1. manganese disulphide (MnS2) [R-3m]: DFT-LDA (remark: doubtful: it relaxed to a cell whose proportions differ from the given one's by over 8%) density of states within about 0.2 eV of the Fermi level 0.544 states/eV per atom, mean Fermi velocity 3.081 10⁵ m/s, spin polarisation near the Fermi level -17.11 %, largest spin moment on one atom 2.327 μB, magnetocrystalline anisotropy (positive for an easy axis) -0.068 meV/atom, magnetocrystalline anisotropy per volume (positive for an easy axis) -0.626 MJ/m³; vs experimental value: MnS2 (pyrite, Pa-3): ordered moment = 5 μB (for Mn)
2. Mg4SnSb [P4/mmm]: DFT-LDA density of states within about 0.2 eV of the Fermi level 0.437 states/eV per atom
3. Au2In2SnBi [R3m], (11-20) face, film thickness 9.3 Å: vdW-DF3-opt2 density of states within about 0.2 eV of the Fermi level 0.528 states/eV per atom
4. LaZn3Al [I4mm]: r2SCAN-L density of states within about 0.2 eV of the Fermi level 0.426 states/eV per atom
5. Au5CuSn6 [P-31m], (11-20) face, film thickness 11.2 Å: optB88-vdW density of states within about 0.2 eV of the Fermi level 0.451 states/eV per atom
6. YSc2Sb3 [I4/mmm], (100) face, film thickness 8.4 Å: r2SCAN+SOC density of states within about 0.2 eV of the Fermi level 0.171 states/eV per atom
7. CoSn4 [P4/nbm], (101) face, film thickness 8.3 Å: r2SCAN+rVV10 density of states within about 0.2 eV of the Fermi level 0.536 states/eV per atom
8. VHf2TaC4 [R-3m], (11-20) face, film thickness 6.3 Å: HLE17 density of states within about 0.2 eV of the Fermi level 0.413 states/eV per atom
9. InSb, (110) film, about 8 Å thick, with P for the outermost Sb: SCAN+rVV10 density of states within about 0.2 eV of the Fermi level 1.002 states/eV per atom
10. Ti2Mo2Ru [I4/mmm], (110) surface, 4.4 Å film: GGA-PBEsol density of states within about 0.2 eV of the Fermi level 1.155 states/eV per atom
11. Pt3Pd2Ga [C2/m], (010) face, film thickness 8.4 Å: r²SCAN density of states within about 0.2 eV of the Fermi level 1.128 states/eV per atom
12. HfZr3Au2 [P4mm], (110) face, film thickness 9.2 Å: DFT-LDA density of states within about 0.2 eV of the Fermi level 1.399 states/eV per atom